| Formula | Space group | System | Theory | Remark | Result |
|---|---|---|---|---|---|
| Fe3Ta2Zr | P4/mmm, tetragonal | ferromagnetic | SCAN | - | magnetic moment 0.40 μ_B/atom |
| RuTa15 | Pm-3m, cubic | under an applied pressure of 10 GPa | DFT (r2SCAN) | - | D(E) averaged from about 0.4 eV below to about 0.4 eV above E_F 1.072 states/eV per atom |
| Sr2SiS4 | P21/m, monoclinic | - | GLLB-SC | - | electron effective mass m* 0.97 mₑ |
| ScPb2TaO6 | P21/c | - | hybrid DFT (HSE06) | - | computed bandgap energy 3.60 eV |
| Ta11Mo | Immm | - | DFT (PBEsol) | - | D(E) averaged from about 0.4 eV below to about 0.4 eV above E_F 1.210 states/eV per atom; isotropic shear modulus μ (Hill approximation) 69.61 GPa; polycrystalline Young's modulus (Hill) 188.3 GPa; Voigt-Reuss-Hill Poisson ratio ν_VRH 0.352; aggregate compressional wave velocity V_P 4.293 km s⁻¹; aggregate shear-wave velocity V_S 2.050 km s⁻¹ |
| OsRb3S4 | I4/mmm, tetragonal | - | DFT (PBEsol) | - | formation energy -0.52 eV/atom |
| ordered In0.125Ga0.375Al0.5As | C2, monoclinic | - | hybrid DFT (HSE06) | - | mean atomic volume 23.5 Å3/atom |
| RuIr | P-3m1 | -3% biaxial strain in the (0001) plane | SCAN | - | mean atomic volume 12.9 Å3/atom |
| SnZrSi2O8 | I-4, tetragonal | under biaxial strain of -1.5% in the (001) plane | DFT (LDA) | - | computed bandgap energy 3.07 eV |
| VMg2O3 | Immm, orthorhombic | uniaxial strain ∥ [010]: -2% | hybrid DFT (HSE06) | - | highest spin moment of any atom 2.578 Bohr magnetons; E_strain 4.254 meV atom⁻¹; uniaxial stress (+ tensile, − compressive) -7.204 GPa |
| LiNbRhIn | F-43m | - | DFT (r2SCAN) | - | harmonic average of the effective mass of holes over crystal directions 0.309 mₑ; isotropic shear modulus μ (Hill approximation) 69.93 GPa; polycrystalline Young's modulus (Hill) 181.4 GPa; elastic modulus C11 212.1 GPa; elastic modulus C12 117.8 GPa |
| Ga2Au4FeMn | P4/mmm, tetragonal | - | MACE-MPA-0 (machine-learned potential) | doubtful: it relaxed to a cell whose proportions differ from the given one's by over 8% | lowest ω_opt(Γ) (< 0 if imaginary) -28.30 cm-1 |